Q: What does r2SCAN+rVV10 give for the band of the antisymmetric Si-C stretch of CH3 bonded to Si (mixed with the rock of CH3 bonded to Si; one mode per cell) at the reacting site before the step O-SiMe3* + ZnEt2 → O-ZnEt* + SiMe3Et (earlier: SiMe3(NMe2) binds at O-H and loses NMe2 as HNMe2) on hydroxylated α-cristobalite SiO₂(101) (single silanols, 4.9 OH/nm²) (1.6 nm² cell)?
A: The mean length of the stretching bonds is 1.860 Å and the Cartesian force constant between the bond's two atoms (along the bond) is 15.3 eV/Å².

Q: What does HSE06-D3(BJ)//r2SCAN+rVV10 give for the reaction O-H* + GeI4 → O-GeI3* + HI (first ligand exchange) on hydroxylated HfO₂(-111) of the monoclinic phase, with 2.3 terminal and 2.3 bridging OH groups per nm² (1.31 nm² cell) (remark: r2SCAN+rVV10 missed its lab check on barriers; the saddle may be that of another motion)?
A: The activation barrier (from an intermediate) is 0.44 eV, the transition-state energy (relative to the separated reactants) is -1.12 eV, the reverse barrier (from an intermediate) is 0.54 eV and the overall barrier (largest rise from any state to a later one, desorption included) is 1.03 eV.